| Compound | System | Theory | Remark | Partial-Hessian imaginary frequency (remaining host atoms fixed) [cm⁻¹] | Distance between the attacked Si and the leaving C [Å] | Separation between the Si under attack and the incoming molecule's O [Å] | d(O_molecule–H_transferred) [Å] | Distance between the leaving-group carbon and the transferring hydrogen [Å] |
|---|---|---|---|---|---|---|---|---|
| hydrogenated amorphous silicon carbide (SiC:H) with 42% H (modelled as Si40C44H60) | reaction Si-C + H2O → Si-OH + H-C of one molecule with one Si-C bond, at one 1.88 Å bond picked as typical, with the attacked Si bonded to 4 C, and the leaving C to 2 H and 2 Si at angles of 107°, 108° and 111° to the bond, at the transition state | r2SCAN+rVV10 | the glass is a bond-switching model | 832 | 2.24 | 2.00 | 1.29 | 1.27 |